We ran r2SCAN+rVV10 on the reaction MoO2(acac)2 → C10H13MoO6* + H* (by C-H scission; MoO2(acac)2 = bis(acetylacetonato)dioxomolybdenum) at a full inhibitor layer of acetic acid (bound by AcOH → C2H3O2* + ½ H2; 7.4 per nm²), less one molecule per cell, on bare W(110) (1.48 nm² cell) and found that its Bader partial charge on the reacting W atom in the transition-state structure is 0.20 e, its Bader partial charge on the reacting C atom in the transition-state structure is -0.18 e and its Bader partial charge on the reacting H atom in the transition-state structure is -0.17 e.